DFT results

PET-OMat-S (machine-learned potential) gives the IrLaP(110) surface (I41md, #109) (7.3 Å thick layer) a surface energy of 1.01 J/m².
DFT (PBEsol) predicts that a neutral Si vacancy (site 5 of 7) in Si7CGe6 (P1) (28-atom cell) has a density of states within about 0.4 eV of the Fermi level of 0.170 states/eV per atom.
PET-OMat-S (machine-learned potential) gives the Al2GaAs3(100) surface (I-4m2, #119) (6.0 Å thick layer) a surface energy of 0.69 J/m².
DFT (PBE) gives As substituting for P in Mo4BCP2 (P-3m1) (1 in 8) a substitution energy of 0.55 eV.
r²SCAN+D3(BJ) gives Zn4ScNaN4 (P2/m, #10) a transverse speed of sound in a polycrystal of 3.921 km/s and an elastic Debye temperature of 579.3 K.
MACE-MPA-0 (machine-learned potential) gives Sc2In2AlN5 (C2/m) a bulk modulus of 184 GPa.
vdW-DF-C09 gives the neutral V_Ge defect in GeSi3 (Pmn21, #31) (+1.5% biaxial (001) strain, 32-atom supercell, Si-rich conditions) (remark: doubtful: it includes the strain energy of another functional's geometry) a defect formation energy of 3.61 eV.
DFT (PBE) gives the Ti_Al defect (site 3 of 4) in Al4InSb5 (Cm, #8) (substitution level 1/12) a net spin moment of the cell of 1 μB and a largest spin moment on one atom of 1.170 μB.
DFT (PBEsol) gives the TiZrSi2(010) surface (Pmn21, #31) (13.4 Å thick layer) a density of states within about 0.2 eV of the Fermi level of 0.556 states/eV per atom.
DFT (r2SCAN) predicts that the ZrMgLi2O4(100) surface (I-4m2, #119) (10.5 Å thick layer) has a mean distance to the nearest neighbour of 2.057 Å, a distance between the film's outermost nuclei of 8.703 Å and a shortest distance between two atoms of 2.011 Å.
DFT (PBEsol) predicts that the neutral V_Hf defect in δ-HfN (32-atom supercell) has a density of states within about 0.4 eV of the Fermi level of 0.282 states/eV per atom.
PBE+D3(BJ) predicts that a sheet of HfZrSSe3 (Pm) (1 layer) has a mean distance to the nearest neighbour of 2.606 Å, a height between the outermost atoms of 3.211 Å, a lattice constant a of 3.718 Å and a lattice constant b of 6.423 Å.